First-principles data

Formula  Symmetry  System  Theory  Volume [Å³ per atom]
Ga₅P₂As₂Sb  #44  -  PET-OMAD-S (machine-learned potential)  22.6
ordered Cs₁.₅Rb₀.₅Te  #115  -  r2SCAN  58.2
MoRuIrO6  P3m1  +0.5% biaxial strain in the (0001) plane  r2SCAN  9.7
InSeF  #186  -  PBEsol  18.8